Computed values

At the DFT-HSE06 level, the magnesium-beryllium pair (Mg_Si–Be_Si) in 4H-SiC (in its lowest form at each charge) (remark: the spin is unsure; it may have changed its form; not checked against measurements) shows a CTL (0/-1) referenced to the valence band edge, -2% in-plane biaxial strain on (001) of 0.540 eV. According to DFT-HSE06, Ca on Ga's site next to Hf on Ga's site in beta-Ga2O3 (space group C2/m) (in its lowest form at each charge) (remark: the supercell may bias an open shell's anisotropy; it may have changed its form; not checked against measurements) has a CTL (+1/0) referenced to the valence band edge, -2% in-plane biaxial strain on (001) of 0.530 eV.